Computed values

Calculations on the etch step CF3I(g) → CF3 (on 1 O) + I (on 2 Hf), with the surface's O-Hf and Hf-O formed, and O-Hf and Hf-O parted (CF3I breaking its C-I bond) on bare monoclinic HfO2(001) (1.06 nm² cell) with r2SCAN+rVV10 (remark: the surface is metastable, as it has a lower form) yield an iodine-carbon distance in the transition-state geometry, for the bond that breaks of 2.57 Å and a lower bound on the magnitude of the transition-state imaginary frequency of 252 cm⁻¹.